Calculated properties

Compound & Symmetry & Case & Theory & Remark & Result \\
\hline
cleavage of the Si–O bond by aqueous F⁻ in the Si(OSiH3)3-OH cluster model of SiO2 & - & extra explicit waters: 3, etchant: 1 M, mechanism: associative & PBE0-D3(BJ)/SMD//B3LYP-D4 & this method missed its lab check & ΔGRC relative to isolated reactants (T = 25 °C) 19.6 kJ mol⁻¹; Gibbs free energy of the first transition state (Si-F bond formation) relative to the separated reactants at 25 °C 53.0 kJ mol⁻¹; relative Gibbs energy of the intermediate adduct (25 °C, separated reactants taken as zero) 35.4 kJ mol⁻¹; ΔG(separated reactants → TS2) for Si–O bond cleavage with transfer of hydrogen at 25 °C 92.2 kJ mol⁻¹; Gibbs energy ΔG of the post-reactive complex relative to the reactants at infinite separation (25 °C) 31.0 kJ mol⁻¹ \\
bare α-Al2O3(0001) slab & - & ordered monolayer of the phosphonic acid C6H7O3P (R-PO(OH)2 → RPO3H* + H*, R = phenyl, H* on a surface anion), 2-molecule cell, 5.11 molecules/nm² & rev-vdW-DF2 & this kind of calculation missed its lab check; such tilts were far too large; protons moved, so the layer isn't quite the equation's product; includes a rearrangement of the surface & mean tilt angle θ of the tails relative to the surface normal 4.5 deg \\
amorphous gallium-zinc oxide (5:1 Ga:Zn) & - & O atom (bonded to 3 Ga and 1 Zn; 2.61 Å from the defect) at an O vacancy (charge +2; the missing O was bonded to 2 Ga and 2 Zn; nearest metals Ga at 2.2 Å, Ga at 2.4 Å, Zn at 2.5 Å, Zn at 2.7 Å and Ga at 3.0 Å) & LAK on r2SCAN geometries & such values missed their lab check; a learned potential made the glass; includes a lasting rearrangement of the glass; the sign means little, as η is near 1 & oxygen-17 quadrupolar coupling C_Q 4.34 MHz \\
reconstruction of the F-bearing fluorinated (-111) facet of m-ZrO2, after HF adsorption (1.5 molecules nm⁻²) & - & surface unit cell of 1.33 nm² & r2SCAN+rVV10 & from a provisional projection & mean ICOHP prior to modification of the retained back-bonds to F and O neighbours, for surface Zr later bound to 1 newly introduced F -3.83 eV; mean ICOHP of the retained back-bonds between surface Zr bound to 1 newly introduced F and its F and O neighbours, following modification -3.56 eV \\
the aqueous cleavage of the Si-N bond of Si(OSiH3)(NH2)2-NHSiH3 (a cluster model of silicon oxynitride) by F⁻ & - & 3 further explicit waters, etchant at 1 mol/L, associative path & PBE0-D3(BJ)/SMD//B3LYP-D4 & this method missed its lab check; in ωB97M-V/SMD it lies below a neighboring minimum, so is no barrier from that side & ΔG(separated reactants → TS2) at 25 °C (H transfer) 63.8 kJ mol⁻¹ \\
interstitial H near the SiO2/Si0.75Ge0.25(001) interface, with the Si0.75Ge0.25 strained to Si & - & 3.9 Å into the Si0.75Ge0.25 from interface 2, bonded to 2 Si at charge +1, bonded to 1 Si at charge -1, Fermi level at the VBM of Si0.75Ge0.25, against H2 molecules & HSE06 & one site in one model; not checked against measurements & formation energy, charge state +1 1.02 eV; formation energy, charge state 0 1.61 eV; formation energy, charge state -1 1.98 eV \\
a rearranged form of bare β-Ga2O3(010), after replacing 10.2 O per nm² by S & - & 1.37 nm² cell & RPBE//r2SCAN+rVV10 & a rebuilt layer, which a real surface needn't reach & vacuum-level shift ΔE_vac from the unmodified surface, with the slab-interior potential as reference -0.31 eV \\
a-TiO2 (OH coverage 4.1 nm⁻²) after Ru(dmbd)(CO)3(g) → Ru(dmbd)(CO)2(ads) + CO(g) & - & reaction Ru(dmbd)(CO)2* + H2 → Ru(dmbd)(CO)(H2)* + CO, 1.46 nm² surface unit cell & r2SCAN+rVV10 & not checked against measurements; one patch of a glass that a learned potential made & reaction energy from the separated reactants to the adsorbed products 1.31 eV; ΔEr for non-interacting reactants going to non-interacting products 1.46 eV; desorption energy E_des of the gas-phase product 0.15 eV \\
alpha-quartz SiO2 & P3221 & N on O's site next to interstitial Na, charge +1, C1 symmetry, local vibrational mode: the 2nd highest of 2, an asymmetric Si-N-Si stretch, in a phonon gap & r²SCAN & its lab check passed, but had no case like this & wave number within the harmonic approximation 999 cm-1; localised-mode wavenumber in the harmonic approximation for ¹⁵N rather than ¹⁴N on the defect's N site 982 cm-1; harmonic frequency with ¹⁸O substituted for ¹⁶O at a nearby O site 974 cm-1 \\
amorphous indium-zinc oxide (1:1 In:Zn) & - & H atom (of a hydroxyl; nearest O at 0.970 and 2.42 Å; its O has In at 2.15 Å (which has 6 O), In at 2.16 Å (5 O), In at 2.64 Å (6 O)) at interstitial H (charge +1; as a hydroxyl; nearest metals In at 2.5 Å, In at 2.6 Å, In at 2.9 Å, In at 3.2 Å and Zn at 3.2 Å) & r²SCAN & such values missed their lab check, which had only other elements; a learned potential made the glass; includes a lasting rearrangement of the glass & ²H quadrupole coupling constant C_Q 0.289 MHz; electric field gradient asymmetry parameter 0.05 \\
Si(100)-(2×1), with one H on each dimer atom & - & band of the scissor of CH2 bonded to two C (mixed with the antisymmetric deformation of CH3 bonded to C; one mode per cell) at the reacting site after the step Si-H* + Si(nPr)Cl3 → Si-Si(nPr)Cl2* + HCl, 1.2 nm² cell & PBEsol & not checked against measurements; the product may have lower forms; rough, from few k-points & IIR per cell (in-plane, x + y) 26 km/mol \\
β-ZrF4(100) & - & reaction Zr(hfac)3* + F* + Hhfac(g) → Zr(hfac)4* + HF(g) at a top Zr atom (originally bonded to 6 F), 1.54 nm² cell & RPBE//r2SCAN+rVV10 & not checked against measurements; a state may be metastable; crowded by its periodic images & ΔE of ligand uptake -0.59 eV \\
gaseous GaH(NH2) & - & name: amidohydridogallium & CCSD(T)//ωB97X-D3(BJ) & not checked against measurements & vertical ionisation energy (VIE) 7.96 eV; IE_ad 6.81 eV; EA_v 0.80 eV; adiabatic electron affinity 1.22 eV; anion VDE 1.58 eV \\
NH2/NH-terminated amorphous Si3N4 (4.3 NH2/nm², 4.3 NH/nm²) & - & reaction C2H3O2* + H* → AcOH at a full inhibitor layer of acetic acid (bound by AcOH + NH2* → C2H3O2* + NH3; 4.3 per nm²), 1.16 nm² surface unit cell & transition-state theory on r2SCAN+rVV10 & this method missed its lab check on layers' densities and losses; its edge-sharing tetrahedra may be unusually reactive; one patch of a glass that a learned potential made; the slab has a lower form & Arrhenius activation energy for product desorption into the gas phase at 250 °C 2.11 eV; log10 of the attempt frequency for desorption of the volatile product in s⁻¹ at 250 °C 18.3; log10 of the desorption rate constant of the gaseous product in s⁻¹ at 250 °C -2.1 \\
an O vacancy near the interface of monoclinic HfO2(001) on amorphous SiO2 & - & 6.0 Å into the amorphous SiO2 from interface 1, total charge 0, reaction: Si-Si + H2 → Si-H + H-Si & r²SCAN & one path at one site in one model; an end point may not be fully relaxed; the path dips below its start; the reactants have a lower arrangement; not checked against measurements & ETS − EIS 2.41 eV; reaction energy, ΔE -0.10 eV \\
Mo(100) surface carrying 2.5 adsorbed chlorine atoms per nm², with no termination before adsorption & - & reaction HCl(g) → Cl(surface) + 1/2 H2(g), surface unit cell of 0.79 nm² & rev-vdW-DF2//r2SCAN+rVV10 & r2SCAN+rVV10 missed its lab check; r2SCAN+rVV10's magnetism here may be an artefact & cumulative average reaction energy up to this coverage, starting from zero -2.33 eV \\